At the r²SCAN level, Ba2HfN4Ti (space group P4mm, #99) shows a highest lattice vibrational frequency of 825 cm-1, a highest LO phonon frequency at Γ of 825 cm-1, an average phonon frequency of 305 cm-1, a Debye temperature from the first moment of the phonon density of states of 585 K, a largest gap in the vibrational density of states (VDOS) of 25 cm-1 and a ZPVE of 56.7 meV/atom.
According to r²SCAN, AsBaFMg (space group P4/nmm, #129) has a highest lattice vibrational frequency of 348 cm-1, a highest LO phonon frequency at Γ of 331 cm-1, an average phonon frequency of 175 cm-1, a Debye temperature from the first moment of the phonon density of states of 336 K, a largest gap in the vibrational density of states (VDOS) of 18 cm-1 and a ZPVE of 32.6 meV/atom.
According to r2SCAN+rVV10, In2TeSe2 (space group I41md) has a highest lattice vibrational frequency of 239 cm-1, a highest LO phonon frequency at Γ of 239 cm-1, an average phonon frequency of 124 cm-1, a Debye temperature from the first moment of the phonon density of states of 238 K, a largest gap in the vibrational density of states (VDOS) of 17 cm-1 and a ZPVE of 23.1 meV/atom.
At the r²SCAN level, double perovskite NdO6Sr2Ta shows a highest lattice vibrational frequency of 780 cm-1, an average phonon frequency of 288 cm-1, a Debye temperature from the first moment of the phonon density of states of 553 K, a largest gap in the vibrational density of states (VDOS) of 105 cm-1, a ZPVE of 53.6 meV/atom and a specific heat at constant volume at 298 K of 0.346 J/(g K).
At the r²SCAN level, Bi2Pt3S2 (space group I2_13, #199) shows a highest lattice vibrational frequency of 352 cm-1.
According to r2SCAN+rVV10, AgP2S6Sb (space group P-1, #2) has a highest lattice vibrational frequency of 629 cm-1, a highest LO phonon frequency at Γ of 629 cm-1, an average phonon frequency of 241 cm-1, a Debye temperature from the first moment of the phonon density of states of 462 K, a largest gap in the vibrational density of states (VDOS) of 50 cm-1 and a ZPVE of 44.8 meV/atom.
At the r²SCAN level, CaBiO3 (space group R3) shows a highest lattice vibrational frequency of 604 cm-1, a highest LO phonon frequency at Γ of 604 cm-1, an average phonon frequency of 291 cm-1, a Debye temperature from the first moment of the phonon density of states of 559 K, a largest gap in the vibrational density of states (VDOS) of 26 cm-1 and a ZPVE of 54.2 meV/atom.
According to r2SCAN+U, La4O22Si4V5 (space group P-1, #2) has a highest lattice vibrational frequency of 1169 cm-1 and a highest LO phonon frequency at Γ of 1167 cm-1.
According to r²SCAN, AgS2O7 (space group P-1) has a highest lattice vibrational frequency of 1340 cm-1, an average phonon frequency of 492 cm-1, a Debye temperature from the first moment of the phonon density of states of 945 K, a largest gap in the vibrational density of states (VDOS) of 233 cm-1, a ZPVE of 91.6 meV/atom and a specific heat at constant volume at 298 K of 0.573 J/(g K).
At the r²SCAN level, Bi2GdIO4 (space group P4/mmm, #123) shows a highest lattice vibrational frequency of 553 cm-1, an average phonon frequency of 240 cm-1, a Debye temperature from the first moment of the phonon density of states of 461 K, a largest gap in the vibrational density of states (VDOS) of 0 cm-1, a ZPVE of 44.7 meV/atom and a specific heat at constant volume at 298 K of 0.226 J/(g K).
According to r²SCAN, Ba2CuTaO6 (space group Fm-3m) has a highest lattice vibrational frequency of 754 cm-1, an average phonon frequency of 296 cm-1, a Debye temperature from the first moment of the phonon density of states of 568 K, a largest gap in the vibrational density of states (VDOS) of 72 cm-1, a ZPVE of 55.0 meV/atom and a specific heat at constant volume at 298 K of 0.335 J/(g K).
At the r²SCAN level, ZnBeSe2 (space group Pmn21) shows a highest lattice vibrational frequency of 522 cm-1, a highest LO phonon frequency at Γ of 520 cm-1, an average phonon frequency of 231 cm-1, a Debye temperature from the first moment of the phonon density of states of 442 K, a largest gap in the vibrational density of states (VDOS) of 129 cm-1 and a ZPVE of 42.9 meV/atom.
At the r²SCAN level, shortite C3Ca2Na2O9 shows a highest lattice vibrational frequency of 1598 cm-1, a highest LO phonon frequency at Γ of 1598 cm-1, an average phonon frequency of 521 cm-1, a Debye temperature from the first moment of the phonon density of states of 999 K, a largest gap in the vibrational density of states (VDOS) of 305 cm-1 and a ZPVE of 96.8 meV/atom.
At the r2SCAN+U+rVV10 level, FMn5O9 (space group P1, #1) shows a highest lattice vibrational frequency of 681 cm-1, a highest LO phonon frequency at Γ of 678 cm-1, an average phonon frequency of 424 cm-1, a Debye temperature from the first moment of the phonon density of states of 813 K, a largest gap in the vibrational density of states (VDOS) of 0 cm-1 and a ZPVE of 78.8 meV/atom.
According to r²SCAN, CrSi2-type Ge2Ta has a highest lattice vibrational frequency of 262 cm-1, an average phonon frequency of 165 cm-1, a Debye temperature from the first moment of the phonon density of states of 316 K, a largest gap in the vibrational density of states (VDOS) of 0 cm-1, a ZPVE of 30.7 meV/atom and a specific heat at constant volume at 298 K of 0.217 J/(g K).
According to r2SCAN+U, O9P2SrV2 (space group Pnma, #62) has a highest lattice vibrational frequency of 1243 cm-1, a highest LO phonon frequency at Γ of 1243 cm-1, an average phonon frequency of 467 cm-1, a Debye temperature from the first moment of the phonon density of states of 896 K, a largest gap in the vibrational density of states (VDOS) of 286 cm-1 and a ZPVE of 86.9 meV/atom.
At the r²SCAN level, Aurivillius-phase Bi2O9W2 (space group Pbcn, #60) shows a highest lattice vibrational frequency of 1025 cm-1, an average phonon frequency of 351 cm-1, a Debye temperature from the first moment of the phonon density of states of 673 K, a largest gap in the vibrational density of states (VDOS) of 0 cm-1, a ZPVE of 65.2 meV/atom and a specific heat at constant volume at 298 K of 0.268 J/(g K).
At the r²SCAN level, Sr2Ti4O9F2 (space group C2/m) shows a highest lattice vibrational frequency of 947 cm-1, a highest LO phonon frequency at Γ of 947 cm-1, an average phonon frequency of 346 cm-1, a Debye temperature from the first moment of the phonon density of states of 664 K, a largest gap in the vibrational density of states (VDOS) of 0 cm-1 and a ZPVE of 64.4 meV/atom.
At the r2SCAN+U level, OV (space group Pmmn, #59) shows a highest lattice vibrational frequency of 614 cm-1, a highest LO phonon frequency at Γ of 614 cm-1, an average phonon frequency of 347 cm-1, a Debye temperature from the first moment of the phonon density of states of 667 K, a largest gap in the vibrational density of states (VDOS) of 51 cm-1 and a ZPVE of 64.6 meV/atom. As measured, OV (Fm-3m) has a Debye temperature of 614 K.
At the r2SCAN+rVV10 level, BaMnS3Sr (space group Pnma, #62) shows a highest lattice vibrational frequency of 324 cm-1, an average phonon frequency of 168 cm-1, a Debye temperature from the first moment of the phonon density of states of 322 K, a largest gap in the vibrational density of states (VDOS) of 8 cm-1, a ZPVE of 31.2 meV/atom and a specific heat at constant volume at 298 K of 0.373 J/(g K).
According to r2SCAN+rVV10, Ba2Se2SiTe2 (space group P2_1/m, #11) has a highest lattice vibrational frequency of 422 cm-1, a highest LO phonon frequency at Γ of 422 cm-1, an average phonon frequency of 135 cm-1, a Debye temperature from the first moment of the phonon density of states of 259 K, a largest gap in the vibrational density of states (VDOS) of 164 cm-1 and a ZPVE of 25.1 meV/atom.
According to r²SCAN, RuSbO4 (space group I41md) has a highest lattice vibrational frequency of 747 cm-1, an average phonon frequency of 399 cm-1, a Debye temperature from the first moment of the phonon density of states of 765 K, a largest gap in the vibrational density of states (VDOS) of 116 cm-1, a ZPVE of 74.2 meV/atom and a specific heat at constant volume at 298 K of 0.379 J/(g K).
According to r2SCAN+rVV10, FeRb3S3 (space group P2_1/c, #14) has a highest lattice vibrational frequency of 373 cm-1, a highest LO phonon frequency at Γ of 373 cm-1, an average phonon frequency of 146 cm-1, a Debye temperature from the first moment of the phonon density of states of 281 K, a largest gap in the vibrational density of states (VDOS) of 75 cm-1 and a ZPVE of 27.2 meV/atom.
At the r2SCAN+rVV10 level, Br4CeCl2Cs2 (space group C2/m, #12) shows a highest lattice vibrational frequency of 299 cm-1, a highest LO phonon frequency at Γ of 299 cm-1, an average phonon frequency of 95 cm-1, a Debye temperature from the first moment of the phonon density of states of 183 K, a largest gap in the vibrational density of states (VDOS) of 37 cm-1 and a ZPVE of 17.7 meV/atom.